Computed values

Compound	Symmetry	Functional	Result
Cs₂TlPuBr₆	Pmmn	r²SCAN+U	μ0M 0.13 T
CaBi₄O₉	P2/c	r²SCAN shifted to the HSE06 gap	static index of refraction (electronic only) 2.35; ε∞ 5.50; refractive index n (λ = 589 nm) 2.58; birefringence Δn at long wavelengths 0.102; optical anisotropy Δn (589 nm) 0.129; threshold energy for direct absorption of 1 per micrometer 2.46 eV
RbRu₂O₈	R3̄m	r2SCAN	mean Ru spin magnetic moment including the spin polarization it induces 0.50 μ_B
LaRuP₂	P2₁/m	r2SCAN	number of 5d electrons per lanthanum atom in filled states 2.0; La 5d-band center vs. EF (occupied states) -3.13 eV; number of 4f electrons per lanthanum atom in filled states 0.2; La 4f-band center vs. EF (occupied states) -2.02 eV; number of 4d electrons per ruthenium atom in filled states 7.4; Ru 4d-band center vs. EF (occupied states) -3.02 eV